Simulation summary

Within HSE06, Cr on Si's site in alpha-quartz SiO2 (P3221) (charge +1, spin 1/2, about C2 symmetry, nucleus: Cr with 4 O at 1.67 to 1.68 Å, part of the defect and with the most spin) (remark: transition-metal guests' couplings missed their lab check; the orbital term is left out, and may be large) is found to have an isotropic ⁵³Cr hyperfine coupling a of 23.3 MHz and an axial ⁵³Cr hyperfine coupling b (A∥ = a + 2b) of -24.4 MHz. Within DD-PBE0 on HSE06 geometries, the Cr_Si defect in beta-Si₃N₄ (charge +1, spin 1/2, about Cs symmetry, nucleus: Cr with 4 N at 1.77 to 1.79 Å, part of the defect and with the most spin) (remark: transition-metal guests' couplings missed their lab check; the orbital term is left out, and may be large) is found to have an isotropic ⁵³Cr hyperfine coupling a of 19.0 MHz and an axial ⁵³Cr hyperfine coupling b (A∥ = a + 2b) of -21.9 MHz.